crystal; symmetry; case; observed; method; result
PdBaF4; P42/mmc; -; -; r2SCAN+rVV10; cell volume per atom 19.8 Å³/atom
Ta3HfLaCa3O14; R-3m; -; -; G₀W₀@r2SCAN (with r2SCAN's spin-orbit coupling added); "calculated minimum direct band gap (G0W0+SOC) 4.88 eV; calculated E_g,dir − E_g (G0W0+SOC) 0.00 eV"
Ga3GeCN3; Pmn21; -; -; DFT (r2SCAN); bulk modulus 190 GPa
AlSi2C2N; P63mc; -; -; evGW0 from r2SCAN; lowest direct quasiparticle bandgap at the evGW₀ level 5.86 eV
VGe2; I4/mmm; -; -; DFT (r2SCAN); "modulus of rigidity 115 GPa; Young modulus 272 GPa"
Pd2Cu5Be5; P-3m1; -; -; DFT (r2SCAN); "calculated density 7.56 g/cm3; formation energy with respect to competing phases 46 meV/atom; cohesive energy 4.09 eV per atom; DOS at E_F 0.30 per eV per atom"
In2AgCsTe4; C2/c; temperature: 300; -; DFT (r2SCAN); "highest principal lattice thermal conductivity (LTC) at 300 K from an r2SCAN phonon BTE calculation 0.40 W/m·K; isotope-pure κ_ph at T = 300 K, averaged over directions (BTE, r2SCAN) 0.32 W/m·K; four-phonon scattering fraction for heat-carrying modes at 300 K from the Boltzmann transport equation with r2SCAN 21.0 %; thermal-conductivity-weighted median phonon mean free path at 300 K from r2SCAN BTE calculations 19.2 nm; BTE-calculated LTC along the a axis at 300 K using r2SCAN 0.40 W/m·K; component of the lattice thermal conductivity tensor along b at 300 K (DFT-r2SCAN, BTE) 0.35 W/m·K"
Ca4Pb6Si6O21Cl2; P63/m; -; -; hybrid DFT (HSE06); calculated smallest valence-to-conduction band separation at the same k-point 4.52 eV
Be3ZnTe4; P-43m; temperature: 300; -; Boltzmann equation in PET-MAD, on a structure that the potential relaxed and DFT didn't; "ratio of coherences' conductivity κ_C to total lattice thermal conductivity at 300 K (Boltzmann equation, machine-learned force field) 0.81 %; 4ph share of the total scattering rate of heat-carrying phonons at 300 K (phonon BTE with an ML potential) 8.4 %; MFP below which phonons contribute 50% of κ_lat at 300 K (ML potential, BTE) 203.1 nm; aa component of the lattice thermal conductivity tensor at 300 K (phonon Boltzmann equation, ML interatomic potential) 26.85 W/m·K; b-axis lattice thermal conductivity at 300 K (machine-learned interatomic potential, phonon BTE) 26.85 W/m·K; c-axis phonon thermal conductivity κ_ph at T = 300 K (Boltzmann transport equation, MLFF) 26.85 W/m·K"
CuPt9CsSiAs2; Amm2; -; -; DFT (r2SCAN); "calculated density 13.79 g/cm3; formation energy with respect to competing phases 37 meV/atom; cohesive energy 5.12 eV per atom; DOS at E_F 0.67 per eV per atom"
ordered LuI0.5Br2.5; F222; -; -; DFT (r2SCAN); "orientationally averaged coefficient of linear thermal expansion α_L at 300 K from fully quasiharmonic r²SCAN calculations 21.8 10⁻⁶/K; fraction of the positive contribution to thermal expansion canceled by modes with negative Grüneisen parameters at 300 K (r2SCAN) 2 %"
SnZrO4; Pmmm; temperature: 300; -; DFT (r2SCAN); "highest principal lattice thermal conductivity (LTC) at 300 K from an r2SCAN phonon BTE calculation 30.86 W/m·K; isotope-pure κ_ph at T = 300 K, averaged over directions (BTE, r2SCAN) 24.69 W/m·K; four-phonon scattering fraction for heat-carrying modes at 300 K from the Boltzmann transport equation with r2SCAN 5.0 %; thermal-conductivity-weighted median phonon mean free path at 300 K from r2SCAN BTE calculations 48.2 nm; BTE-calculated LTC along the a axis at 300 K using r2SCAN 20.70 W/m·K; component of the lattice thermal conductivity tensor along b at 300 K (DFT-r2SCAN, BTE) 20.51 W/m·K"
InK2RbAs2; Ibam; temperature: 300; -; DFT-PBEsol; "phonon thermal conductivity κ_ph in the best heat-conducting direction at 300 K (Boltzmann transport, PBEsol functional) 0.53 W/m·K; average lattice thermal conductivity of the isotopically pure crystal at 300 K (BTE, PBEsol) 0.50 W/m·K; PBEsol-BTE ratio of four-phonon to total scattering for heat-transporting modes at T = 300 K 25.0 %; mean free path at which the normalised cumulative κ_ph reaches 0.5 at 300 K in PBEsol BTE calculations 3.2 nm; a-axis lattice thermal conductivity at 300 K (BTE, PBEsol) 0.51 W/m·K; κ_L along b at 300 K (BTE, PBEsol) 0.46 W/m·K"
LiMoO2; C2/m; -; -; r2SCAN+U; bulk modulus 103 GPa
Mo2ScC3; P63/mmc; -; -; DFT (r2SCAN); "modulus of rigidity 175 GPa; Young modulus 437 GPa"
Cd2Cs2Te3; P41212; -; -; r2SCAN+rVV10; magnetic moment 0.00 μB per atom
Ba2CsSiO4F; I4/mcm; -; -; DD-RSH-CAM with spin-orbit coupling; calculated band gap E_g 7.91 eV
Mg2Sb3B4F25; P3; -; -; DFT (r2SCAN); high-frequency dielectric constant ε_∞ (r2SCAN) 2.21
BiAu2Sr4As; P4/mmm; -; -; r2SCAN+rVV10; "calculated density 7.38 g/cm3; formation energy with respect to competing phases 44 meV/atom; cohesive energy 3.64 eV per atom"
siliceous ferrierite (SiO2); Immm; -; SiO2 (quartz, P3121): band gap = 9.0 eV (approximate); DD-RSH-CAM; calculated band gap E_g 11.65 eV
SiC; Pnma; -; SiC (phase not stated): formation enthalpy = -15 kcal/mol (298 K); hybrid DFT (HSE06); formation enthalpy -0.20 eV per atom
Rh2Mg2B; Immm; -; -; DFT (r2SCAN); magnetic moment 0.00 μB per atom
CoMnGe; Pnma; -; -; DFT-PBEsol; "intrinsic (phonon-limited) resistivity along the easy transport direction at 300 K 28.71 μΩ·cm; average current spin polarisation with electron–phonon scattering alone 81 %; absolute value of the average spin polarisation of the phonon-limited current 81 %; maximum spin polarization of the phonon-limited current over all directions 90 %"
FeHfSb; F-43m; double counting: fixed, bands: r2scan, kelvin: 600, wavelength: 5000; -; r2SCAN+DMFT at 600 K with no U on the anions and a fixed double counting; "paramagnetic gap from the DMFT optics calculation 0.0 eV; reflectivity at 5000 nm (DMFT) 84 %; DMFT absorption coefficient at 5000 nm 24.0 per μm; optical spectral weight ratio SW_DMFT/SW_band (0.5 eV cutoff) 63 %; DMFT solar absorptance of a flat surface 57 %; daylight transmittance of a 10 nm film of the metal from dynamical mean-field theory 22 %"